Simulation summary

A Cl atom (bonded to Al of the surface; accepting an H bond from O) of reacted SiH2Cl2 (split into ClH3OSi (with OH from the slab, with no bond to the surface) and Cl (on Al)) on hydroxylated (0001)-oriented α-Al₂O₃ slab with 5.1 singly coordinated and 5.1 bridging OH groups per nm² (coverage 0.73 × 10¹⁴ cm⁻²) was studied in r2SCAN+rVV10 (remark: other products may be lower), where its bond length Cl-Al (to the surface) equals 2.14 Å, its hydrogen-bond length from H to its acceptor (accepted from O) equals 2.57 Å and its height above the adsorbate-free surface's top heavy atom equals 0.3 Å. Within r2SCAN+rVV10, a Cl atom (in AlCl2; bonded to Al; accepting an H bond from O) of the adsorbed product of the step O-H* + AlCl3 → O-AlCl2* + HCl on amorphous Ta2O5 with 4.7 OH per nm² (coverage 0.79 per nm²) (remark: one small patch, and a learned potential made the glass; the surface is metastable, as it has a lower form; the product may have lower forms) is found to have a bond length Cl-Al of 2.18 Å, a hydrogen-bond length from H to its acceptor (accepted from O) of 2.31 Å and a height above the adsorbate-free surface's top heavy atom of 0.2 Å. A Cl atom (bonded to Al, and to Ti of the surface; one of 2 alike) of intact adsorbed AlCl3 on bare anatase-phase TiO₂ (101) substrate (coverage 0.86 × 10¹⁴ cm⁻²) was studied in r2SCAN+rVV10, where its bond length Cl-Al equals 2.19 Å, its bond length Cl-Ti (to the surface) equals 2.68 Å and its height above the adsorbate-free surface's top heavy atom equals 1.7 Å. A Cl atom (bonded to Al; one of 3 alike) of intact adsorbed AlCl3 on siloxane-bridged bare (0001) termination of α-quartz SiO₂ (coverage 0.70 × 10¹⁴ cm⁻²) was studied in r2SCAN+rVV10, where its bond length Cl-Al equals 2.10 Å and its height above the adsorbate-free surface's top heavy atom equals 2.7 Å.